DFT results

Calculations on gaseous Ge(MeCp)2 (name: bis(methylcyclopentadienyl)germanium) with ωB97X-D3(BJ) yield a q_Hirshfeld(Ge) of 0.30 e and a Hirshfeld charge on each methylcyclopentadienyl ligand of -0.15 e. With ωB97X-D3(BJ), we obtain for gaseous Ge(Me-amd)2⁻ (doublet, rearranged, anion of: bis(N,N'-dimethylacetamidinato)germanium) (remark: the ion is at best metastable) a q_Hirshfeld(Ge) of 0.15 e and a Hirshfeld spin density on Ge of 0.05.